Calculated properties

When the aqueous Si(SiH3)3-H + OH⁻ reaction (Si-H cleavage, Si cluster model) (no further explicit waters, etchant at 1 mol/L, associative path) is calculated with LC-ωPBE-D3(BJ)/SMD//B3LYP-D4 (remark: this method missed its lab check; the change with temperature is unreliable; with so few waters the barrier may be far off), the log10 of the pseudo-first-order Eyring rate constant per bond in s⁻¹ at 80 °C and 1 mol/L etchant is 6.6.
When the aqueous cleavage of the Si-O bond of Si(OSiH3)3-OH (a cluster model of SiO2) by water (helped by HF) (3 further explicit waters, etchant at 1 mol/L, associative path) is calculated with ωB97M-V/C-PCM//B3LYP-D4 (remark: this method missed its lab check; the change with temperature is unreliable), the log10 of the pseudo-first-order Eyring rate constant per bond in s⁻¹ at 80 °C and 1 mol/L etchant is -2.2.
When the aqueous oxidation of the Si-Si bond of Si(OH)3-Si(SiH3)3 (a cluster model of silicon) by H2O2 (3 further explicit waters, etchant at 1 mol/L, multistep oxidation) is calculated with LC-ωPBE-D3(BJ)/SMD//B3LYP-D4 (remark: this method missed its lab check; the change with temperature is unreliable), the log10 of the pseudo-first-order Eyring rate constant per bond in s⁻¹ at 80 °C and 1 mol/L etchant is -5.8.
When the aqueous cleavage of the Al-N bond of Al(OH)2(H2O)-NH2 (a cluster model of AlN) by HCl (3 further explicit waters, etchant at 1 mol/L, its parts already together, a path on which the metal first binds the new group) is calculated with PBE0-D3(BJ)/SMD//B3LYP-D4 (remark: this method missed its lab check; the change with temperature is unreliable; the metal has fewer neighbors than in many solids, so may react far more easily than its film; the metal may hold too few waters; ωB97M-V's barriers on metals are below measured ones), the log10 of the Eyring rate constant per bond (s⁻¹) at 80 °C and 1 M preassociated etchant is 6.9.
When the aqueous cleavage of the Si-Cl bond of Si(SiH3)3-Cl (a cluster model of silicon after a halogen's etch) by OH⁻ (6 further explicit waters, etchant at 1 mol/L, direct path with no adduct) is calculated with PBE0-D3(BJ)/SMD//B3LYP-D4 (remark: this method missed its lab check; the change with temperature is unreliable; rough, as its top isn't a saddle), the log10 of the pseudo-first-order Eyring rate constant per bond in s⁻¹ at 80 °C and 1 mol/L etchant is 6.9.
We ran PBE0-D3(BJ)/SMD//B3LYP-D4 on the Si-C bond scission of SiF3-CH2OH by water in aqueous solution (cluster model of an as-made or plasma-exposed low-k film) (microsolvated by 3 additional waters, in pure water, associative channel) (remark: this method missed its lab check; the change with temperature is unreliable) and found that its log10 k (Eyring, per bond, k in s⁻¹, 80 °C, pure water) is -7.2 and its log10 k (Eyring, per bond, k in s⁻¹, 160 °C, pure water) is -5.1.
When the aqueous reaction of H3PO4 with B(OH)2-OSi(OH)3 (a model cluster for borosilicate glass) that breaks the B–O bond (no further explicit waters, etchant at 1 mol/L, associative path) is calculated with LC-ωPBE-D3(BJ)/SMD//B3LYP-D4 (remark: this method missed its lab check; the change with temperature is unreliable), the log10 of the pseudo-first-order Eyring rate constant per bond in s⁻¹ at 80 °C and 1 mol/L etchant is 3.9 and the log10 of the pseudo-first-order Eyring rate constant per bond in s⁻¹ at 160 °C and 1 mol/L etchant is 3.9.
We ran DLPNO-CCSD(T)/CBS//B3LYP-D4 plus ωB97M-V/SMD solvation on Si-Ge bond breaking by HF(aq) in SiGe modeled as a SiH2(GeH3)-GeH3 cluster (without additional explicit water molecules, etchant 1 mol L⁻¹, direct path (no adduct)) (remark: this method missed its lab check; the change with temperature is unreliable; ωB97M-V's barriers for Ge and SiGe are far above those from measured etch rates) and found that its log10 of the pseudo-first-order Eyring rate constant per bond in s⁻¹ at 80 °C and 1 mol/L etchant is -17.9.
When the HCl-assisted oxidation by H2O2 in water of the Si-Ge bond in a SiH(GeH3)(OH)-GeH3 cluster representing SiGe (3 extra waters included explicitly, relative to the preassociated etchant at 1 M, multistep oxidation path) is calculated with PBE0-D3(BJ)/SMD//B3LYP-D4 (remark: this method missed its lab check; the change with temperature is unreliable; ωB97M-V's barriers for Ge and SiGe are far above those from measured etch rates), the log10 of the Eyring rate constant per bond (s⁻¹) at 80 °C and 1 M preassociated etchant is -0.7.
When the aqueous cleavage of the Hf-O bond of Hf(OH)3-OHf(OH)3 (a cluster model of HfO2) by HF2⁻ with NH4⁺ (3 further explicit waters, etchant at 1 mol/L, its parts already together, a path on which the metal first binds the new group) is calculated with PBE0-D3(BJ)/SMD//B3LYP-D4 (remark: this method missed its lab check; the change with temperature is unreliable; the metal has fewer neighbors than in many solids, so may react far more easily than its film; the metal may hold too few waters; ωB97M-V's barriers on metals are below measured ones; forms with a further bridge, which can be much lower, were left out), the log10 of the Eyring rate constant per bond (s⁻¹) at 80 °C and 1 M preassociated etchant is 5.0.
We ran r²SCAN-D4/SMD//B3LYP-D4 on the aqueous cleavage of the Si-O bond of Si(OH)3-OSiH3 (a cluster model of SiO2) by H3PO4 (no further explicit waters, etchant at 1 mol/L, associative path) (remark: this method missed its lab check; the change with temperature is unreliable) and found that its log10 of the pseudo-first-order Eyring rate constant per bond in s⁻¹ at 80 °C and 1 mol/L etchant is 0.5 and its log10 of the pseudo-first-order Eyring rate constant per bond in s⁻¹ at 160 °C and 1 mol/L etchant is 1.0.
When Ge-O bond breaking by HF(aq) in GeO modeled as a Ge(OH)-OGeOH cluster (associative attack at 1 molar etchant, with 3 more water molecules included explicitly) is calculated with PBE0-D3(BJ)/SMD//B3LYP-D4 (remark: this method missed its lab check; the change with temperature is unreliable; rough, as its top isn't a saddle), the log10 of the pseudo-first-order Eyring rate constant per bond in s⁻¹ at 80 °C and 1 mol/L etchant is 8.2.